1. underdense amorphous InGaZnO₄ of density 4.75 g/cm³, Ga atom (bonded to 4 O; to 5 O without the defect; 2.20 Å from the defect) at an O vacancy (charge 0; the missing O was bonded to 1 In, 1 Ga and 2 Zn; nearest metals Zn at 2.1 Å, Ga at 2.2 Å, In at 2.3 Å, Zn at 2.4 Å and Zn at 3.0 Å): HSE06 on r2SCAN geometries (remark: such values missed their lab check; a learned potential made the glass) quadrupole coupling C_Q of ⁷¹Ga 27.9 MHz